First-principles data

Formula & Symmetry & Case & Functional & Remark & Result \\
\hline
Ru & P63/mmc & interstitial C, most stable site, C next to 6 Ru, C taken from CH4 with release of H2 & PBEsol on rescaled r2SCAN geometries & the same calculation in r2SCAN missed its lab check on heats of solution & E$_{sol}$ (no ZPE) 2.89 eV; energy of dissolution (r2SCAN ZPVE included) 2.35 eV \\
titanium disilicide & Fddd, no. 70 & Au$_{Ti}$ defect & PBEsol on r2SCAN geometries & not checked against measurements & E$_{sol}$(Au), μ_Au = E$_{bulk}$(Au), μ_Ti = E$_{bulk}$(Ti) 2.94 eV \\
tantalum nitride & P$\bar{6}$m2, no. 187 & W$_{Ta}$ defect & PBEsol on r2SCAN geometries & not checked against measurements & E$_{sol}$(W), μ_W = E$_{bulk}$(W), μ_Ta = E$_{bulk}$(Ta) 1.56 eV \\
an extra Ru atom in amorphous SiO2 with one OH group to six Si & - & charge -1, Fermi level at mid-gap, mean over cells' lowest sites & PBEsol on r2SCAN geometries & not checked against measurements; the glass is a bond-switching model & formation energy with μ_Ru = E(bulk Ru) 5.97 eV; solution energy (atomic Ru reference) -1.80 eV \\
non-crystalline SiBCN with 8 atom % H (represented by Si$_{28}$B$_{24}$N$_{54}$C$_8$H$_{10}$) & - & one triplet O2 molecule, energetically preferred site in one glass model, centered 3 Å from the nearest atom of the unperturbed network, closest approach O–H at 2.94 Å & PBE0-D3(BJ) on r2SCAN+rVV10 geometries & not checked against measurements; the glass is a bond-switching model; bonds of the glass change; the search can miss sites where the gas takes an electron or reacts; counted from a lower form of the glass & insertion energy (from the gas phase, negative when bound) -0.24 eV \\
AlSc & Pm$\bar{3}$m, no. 221 & Cl at a vacancy trap on the Al sublattice, Cl coordination: 1 Al + 4 Sc, incl. E$_f$ of the Al vacancy, μ_Cl from Cl$_2$(g), μ_Al from elemental Al & RPBE on rescaled r2SCAN geometries & not checked against measurements & E$_{sol}$ (no ZPE) 0.52 eV; energy of dissolution (r2SCAN ZPVE included) 0.55 eV \\
amorphous Ta$_{50}$C$_{25}$N$_{25}$ with one added Na atom & - & initial guess: largest voids, structure relaxed, mean across sites & RPBE on r2SCAN geometries & not checked against measurements; a learned potential made the glass; the glass settled further at some sites & formation energy with μ_Na = E(bulk Na) 1.56 eV \\
an extra Mo atom in amorphous HfSiO4 & - & charge +1, Fermi level at mid-gap, mean over cells' lowest sites & DD-PBE0 on r2SCAN geometries & not checked against measurements; a learned potential made the glass & solution energy (atomic Mo reference) -3.11 eV \\
hydrogenated amorphous silicon carbide (SiC:H) with 42% H (modelled as Si40C44H60) & - & one H2O molecule, at one cell's lowest site, centred 2.52 Å from the nearest atom of the undisturbed glass, closest contact H to H 1.72 Å & r2SCAN+rVV10 & not checked against measurements; the glass is a bond-switching model & insertion energy (from the gas phase, negative when bound) -0.44 eV; zero-point correction to the dissolution energy 0.05 eV \\
tantalum disilicide & P6$_2$22, no. 180 & Li$_{Ta}$ defect & DFT (r2SCAN) & not checked against measurements & E$_{sol}$(Li), μ_Li = E$_{bulk}$(Li), μ_Ta = E$_{bulk}$(Ta) 2.29 eV \\
Al atom added to borophosphosilicate glass (3 B : 2 P : 14 Si) & - & net charge +2, Fermi energy at midgap, cell average over ground-state sites & r2SCAN+rVV10 on r2SCAN geometries & not checked against measurements; the glass is a bond-switching model; an electronic state is unsure; charge or spin leaves the guest in some cells & formation energy with μ_Al = E(bulk Al) 0.73 eV; solution energy (atomic Al reference) -3.00 eV \\
titanium monosilicide & Pnma, no. 62 & H at a vacancy trap on the Si sublattice, H coordinated by 3 Ti, vacancy formation energy included, H referenced to H$_2$ gas and removed Si to elemental Si & DFT (r2SCAN) & not checked against measurements & E$_{sol}$ (no ZPE) 1.89 eV; dissolution energy including zero-point vibrational energy 1.94 eV \\